DFT results

| crystal | symmetry | theory | result |
|---|---|---|---|
| PtCuSb₂ | P3̄m1, no. 164 | PBEsol | elastic stiffness constant C13 73.13 GPa; elastic stiffness constant C33 195.6 GPa; elastic stiffness constant C44 34.50 GPa; Poisson's ratio νH in the Hill approximation 0.359; polycrystalline P-wave velocity 3.833 km s⁻¹; aggregate shear-wave velocity VS 1.795 km s⁻¹ |
| Rb2NaNbSe4 | I-42m | PBEsol | elastic stiffness constant C13 5.54 GPa; elastic stiffness constant C33 39.21 GPa; elastic stiffness constant C44 1.07 GPa; Poisson's ratio νH in the Hill approximation 0.377 |